non-crystalline SiO2 with 4.1 surface OH groups per square nanometer, methoxo(methyl)bis(methylcyclopentadienyl)hafnium adsorbed on a full inhibitor layer of (dimethylamino)trimethylsilane (bound by SiMe3(NMe2) + H* → SiC3H9* + C2H7N; 2.8 per nm²), less one molecule per cell,, 1.45 nm² cell; optB88-vdW//r2SCAN+rVV10 (remark: not checked against measurements; one patch of a glass that a learned potential made; the slab has a lower form); adsorption energy for molecular (undissociated) adsorption, negative if favourable -1.27 eV